Computed values

According to rev-vdW-DF2, O2* splitting into 2 O* on Ru(10-15) precovered with 1.2 dmpd per nm² (1.69 nm² cell, dmpd: 2,4-dimethylpentadienyl) has an oxygen–oxygen distance in the transition structure (bond being broken) of 1.55 angstrom, an imaginary frequency of the transition state (magnitude, rigid slab) of 424 cm^-1, a net Bader charge on the adsorbate in the activated complex of -0.93 e and a change in forward activation energy on including zero-point energy of -0.03 eV.
According to rev-vdW-DF2, H2O2* → 2 OH* on Cl-precovered Ir(111) (7.8 Cl/nm²) (slab area 1.03 × 10⁻¹⁴ cm² per cell) (remark: the saddle has no imaginary mode on a rigid slab; the layer rearranges into a higher form than its reference, and a lower one may exist; the search may have missed a lower arrangement of the layer; the saddle is mainly another motion than the bond's breaking) has an oxygen–oxygen distance in the transition structure (bond being broken) of 1.50 angstrom, a net Bader charge on the adsorbate in the activated complex of 0.07 e and a change in forward activation energy on including zero-point energy of -0.02 eV.